Computed values

We ran PBEsol on a neutral missing O atom in rutile SnO₂ (space group P4₂/mnm, tetragonal) (24-atom simulation cell, +2% equibiaxial strain parallel to (001)) and found that its mean outward shift of the defect site's first shell of neighbours is -0.040 Å and its largest shift of a host atom is 0.092 Å.

We ran PBE on neutral antisite As on the Sb sublattice in AlIn₂As₂Sb (space group Imm2, orthorhombic) (30-atom simulation cell) and found that its mean outward shift of the defect site's first shell of neighbours is -0.141 Å and its largest shift of a host atom is 0.148 Å.

When a neutral Hf-on-Ta antisite in HfTaNbC3 (space group Imm2) (30-atom cell) is calculated with r2SCAN, the mean outward shift of the defect site's first shell of neighbours is 0.032 Å and the largest shift of a host atom is 0.035 Å.

We ran PBEsol on a neutral missing O atom (next to 2 Ti) in BaTiO₃ (barium titanium oxide) (space group Amm2, orthorhombic) (30-atom simulation cell) and found that its mean outward shift of the defect site's first shell of neighbours is 0.097 Å and its largest shift of a host atom is 0.162 Å.

When neutral antisite Li on the Ta sublattice in Li₂TaNbO₆ (lithium tantalum niobium oxide) (space group R3, rhombohedral) (40-atom simulation cell) is calculated with r2SCAN, the mean outward shift of the defect site's first shell of neighbours is 0.077 Å and the largest shift of a host atom is 0.160 Å.

We ran PBEsol on a neutral missing Sc atom in orthorhombic ScLaO₃ (space group Pnma, orthorhombic) (40-atom simulation cell) and found that its mean outward shift of the defect site's first shell of neighbours is 0.111 Å and its largest shift of a host atom is 0.220 Å.

When neutral antisite Ti on the Si sublattice (site 1 of 2) in TiSiC₂ (space group P3m1, trigonal) (32-atom simulation cell) is calculated with r2SCAN, the mean outward shift of the defect site's first shell of neighbours is 0.097 Å and the largest shift of a host atom is 0.107 Å.

We ran PBEsol on a neutral missing In atom in Ga₂ScInO₆ (gallium scandium indium oxide) (space group R3, rhombohedral) (40-atom simulation cell) and found that its mean outward shift of the defect site's first shell of neighbours is 0.141 Å and its largest shift of a host atom is 0.178 Å.

When a neutral missing Ge atom (site 8 of 13) in ordered Sn₀.₀₆₂₅Ge₀.₈₁₂₅Si₀.₁₂₅ (space group P3m1, trigonal) (64-atom simulation cell) is calculated with PBE, the mean outward shift of the defect site's first shell of neighbours is -0.447 Å and the largest shift of a host atom is 0.507 Å.

When a neutral missing Ni atom in Pt₃NiAl₄ intermetallic (space group R3, rhombohedral) (32-atom simulation cell) is calculated with PBEsol, the mean outward shift of the defect site's first shell of neighbours is -0.007 Å and the largest shift of a host atom is 0.056 Å.

We ran r2SCAN+D3(BJ) on neutral antisite Zr on the Hf sublattice in Hf₂ZrSe₆ (hafnium zirconium selenide) (space group C2/m, monoclinic) (27-atom simulation cell) and found that its mean outward shift of the defect site's first shell of neighbours is 0.019 Å and its largest shift of a host atom is 0.020 Å.

When neutral antisite Nb on the Mo sublattice in MoNbS₂Se₂ (space group P-6m2, hexagonal) (24-atom simulation cell) is calculated with r2SCAN+D3(BJ), the mean outward shift of the defect site's first shell of neighbours is 0.032 Å and the largest shift of a host atom is 0.063 Å.